Relaxed structures from a DFT study of the reaction Ga(CH3)3(g) → Ga(CH3)2* + CH3* (dissociative adsorption; Ga(CH3)2 goes to the P atom and CH3 to the In atom) at two bonded surface atoms (bare In and bare P) on clean InP(111)A-2×2

They can include metastable forms and reference structures, such as a clean host or a free molecule. Learned potentials proposed many of the starting structures, and made any amorphous part.

A slab (C3GaH18In45P48), relaxed in r2SCAN+rVV10 with the first 33 atoms held:
115
Lattice="14.4172 0 0 7.2086 12.4857 0 0 0 30" pbc="T T F"
H 7.209 0 6
H 3.604 2.081 6
H 10.813 2.081 6
H 14.417 4.162 6
H 3.604 6.243 6
H 10.813 6.243 6
H 7.209 8.324 6
H 10.813 10.405 6
H 18.022 10.405 6
P 0 0 7.43
P 7.209 0 7.43
P 3.604 2.081 7.43
P 10.813 2.081 7.43
P 7.209 4.162 7.43
P 14.417 4.162 7.43
P 3.604 6.243 7.43
P 10.813 6.243 7.43
P 7.209 8.324 7.43
P 14.417 8.324 7.43
P 10.813 10.405 7.43
P 18.022 10.405 7.43
In 2.403 0 8.28
In 9.611 0 8.28
In 6.007 2.081 8.28
In 13.216 2.081 8.28
In 2.403 4.162 8.28
In 9.611 4.162 8.28
In 6.007 6.243 8.28
In 13.216 6.243 8.28
In 9.611 8.324 8.28
In 16.82 8.324 8.28
In 6.007 10.405 8.28
In 13.216 10.405 8.28
P 2.458 0.002 10.833
P 9.613 0.001 10.799
P 5.975 2.032 10.833
P 13.187 2.133 10.836
P 2.404 4.164 10.799
P 9.673 4.163 10.836
P 13.186 6.188 10.838
P 5.981 6.292 10.834
P 9.614 8.324 10.799
P 16.878 8.322 10.834
P 5.98 10.352 10.833
P 13.189 10.455 10.833
In 8.397 2.103 11.622
In 15.608 2.065 11.633
In 4.828 4.163 11.632
In 8.402 6.224 11.632
In 15.607 6.262 11.635
In 12.04 8.323 11.63
In 8.402 10.423 11.63
In 15.61 10.384 11.628
In 19.249 12.484 11.624
In 4.803 -0.001 11.808
In 12.014 4.159 11.83
In 4.807 8.322 11.812
P 1.211 2.099 14.188
P 8.396 2.072 14.177
P 4.796 4.166 14.188
P 15.622 6.23 14.191
P 8.423 6.257 14.188
P 12.008 8.324 14.184
P 8.419 10.393 14.185
P 15.628 10.416 14.182
P 19.222 12.474 14.181
P 4.807 8.318 14.335
P 12.004 12.484 14.329
P 12.009 4.152 14.362
In 0.012 0.003 15.003
In 7.21 4.172 15.01
In 14.421 8.326 15.007
In 10.772 2.019 15.09
In 3.588 2.121 15.134
In 17.997 6.205 15.14
In 10.797 6.288 15.144
In 7.253 8.325 15.133
In 10.793 10.363 15.137
In 18.004 10.437 15.128
In 14.447 12.482 15.118
In 14.463 4.162 15.153
P 0.02 0.003 17.595
P 7.211 4.176 17.607
P 14.428 8.337 17.61
P 7.524 0.013 17.691
P 10.691 1.884 17.685
P 3.467 2.351 17.718
P 14.739 4.185 17.733
P 17.875 5.999 17.725
P 10.68 6.548 17.717
P 7.521 8.33 17.717
P 10.678 10.155 17.723
P 17.889 10.68 17.708
In 2.602 0.009 17.794
In 5.93 1.932 17.789
In 13.169 2.24 17.848
In 9.789 4.218 17.848
In 13.136 6.099 17.804
In 5.921 6.411 17.797
In 17.009 8.342 17.796
In 5.932 10.255 17.79
In 13.141 10.574 17.791
H 16.757 11.901 20.242
H 12.922 0.627 20.321
Ga 10.56 1.779 20.371
H 8.904 3.852 20.392
H 13.139 2.392 20.477
H 10.594 4.436 20.454
H 8.306 0.578 20.719
C 9.354 0.303 20.844
C 12.503 1.539 20.753
C 9.914 3.632 20.757
H 12.611 1.448 21.84
H 9.844 3.708 21.849
H 9.518 0.049 21.896
